Simulation summary

Crystal, Functional, Remark, Log10 of the forward rate constant in s⁻¹ (200 °C), Log10 of the forward rate constant in s⁻¹ (300 °C), Log10 of the forward rate constant in s⁻¹ (400 °C), "Log10 of the backward rate constant in s⁻¹ (300 °C, per site at unit coverages)"
"H-transfer step from adsorbed CH3CH2C to the Ru(0001) surface, CH3CH2C* → CH3CHC* + H*", harmonic transition-state theory on r²SCAN+rVV10//rev-vdW-DF2, the same calculation in rev-vdW-DF2 missed its lab check on barriers, 10.6, 10.9, 11.2, 7.8